DFT results

cubic Laves phase NbCr₂, 300 K by DFT (r2SCAN) => frequency below which heat is carried (50%) 111 cm-1, frequency below which heat is carried (90%) 239 cm-1